tetragonal Lu2Ge2O7 was studied in DFT-HSE06, where its formation energy equals -2.68 eV per atom.
Within DFT-r2SCAN, cubic Hf7WC8 in #225 is found to have a formation energy of -0.95 eV per atom.
Within r²SCAN+rVV10, monoclinic Na2MgTi(PO4)2(SO4) in #9 is found to have a formation energy of -2.51 eV per atom.
Within r²SCAN+rVV10, tetragonal BaPbTeSe in #99 is found to have a formation energy of -1.41 eV per atom.
BPS4 in I-4 was studied in r²SCAN+rVV10, where its formation energy equals -0.36 eV per atom.
Within DFT-r2SCAN, BaAl2HfO6 in P-1 is found to have a formation energy of -3.47 eV per atom.
MgBeC in P4/nmm was studied in DFT-r2SCAN, where its formation energy equals 0.04 eV per atom.
monoclinic K2Y4(CN2)7 in #12 was studied in DFT-r2SCAN, where its formation energy equals -0.86 eV per atom.
Within DFT-r2SCAN, rhombohedral KPb12MoS14 in #148 is found to have a formation energy of -0.69 eV per atom.
monoclinic Zn3Ga4Ge3N10 in #4 was studied in DFT-HSE06, where its formation energy equals -0.37 eV per atom.
Within DFT-r2SCAN, trigonal K8Sc9Zr18O18N18 in #156 is found to have a formation energy of -2.49 eV per atom.
trigonal Bi2W4SeS7Cl6 in #143 was studied in DFT-r2SCAN, where its formation energy equals -0.95 eV per atom.
orthorhombic Mg2VB5 in #63 was studied in DFT-r2SCAN, where its formation energy equals -0.30 eV per atom.
BaB4N5H in Pnma was studied in DFT-r2SCAN, where its formation energy equals -1.20 eV per atom.
Hf5PbSnB8 in P3m1 was studied in DFT-PBEsol, where its formation energy equals -0.87 eV per atom.
orthorhombic Zr3Ni5Pd4 in #38 was studied in DFT-r2SCAN, where its formation energy equals -0.57 eV per atom.